KNaSe (P4/nmm) | r²SCAN | density 2.710 g/cm³ | mean distance to the nearest neighbour 3.041 Å | lattice constant a 4.733 Å | lattice constant c 7.716 Å | mean distance from the Na site to its 4 nearest neighbours 2.909 Å